Task: estimate the r2SCAN+rVV10 result for triclinic Al1 Ba2 Ca4 Pb1 (P-1, #2) (remark: doubtful: it includes the strain energy of another functional's geometry).
Answer: ΔH_mix relative to BaCa2Al (Cmcm) and BaCa2Pb (Cmcm) 1.300 meV/atom